compound; symmetry; method; remark; result
tetragonal NaPbO2; P4/mmm, tetragonal; MACE-MPA-0 (machine-learned potential); -; "GH 48.45 GPa; Young's modulus E in the Hill approximation 120.7 GPa; C11 125.9 GPa; C12 55.65 GPa; C13 30.87 GPa; C33 238.7 GPa"
tetragonal FePd3; I4/mmm, tetragonal; MEAM (force field); -; "GH 45.23 GPa; Young's modulus E in the Hill approximation 125.0 GPa; relative total energy (Pm-3m phase taken as zero) 22.47 meV/atom; ν (Hill average) 0.381; aggregate compressional wave velocity VP 4.643 km/s; transverse wave speed cT in a polycrystalline solid 2.034 km/s"
CdI2-type HfS2; -; optB88-vdW; -; "GH 26.76 GPa; Young's modulus E in the Hill approximation 65.69 GPa; C11 145.7 GPa; C12 28.30 GPa; C13 10.26 GPa"
hexagonal BeInAs; P63/mmc, hexagonal; GGA-PBEsol; doubtful; "GH 28.01 GPa; Young's modulus E in the Hill approximation 72.29 GPa; C11 131.9 GPa; C12 54.19 GPa; C13 24.44 GPa; C33 77.22 GPa"